Simulation summary

* BeGeN2 (Pmc2_1): an optimally tuned hybrid (PBE-based, with a spin-orbit correction) computed smallest vertical gap minus fundamental gap at the optimally tuned hybrid level 0.00 eV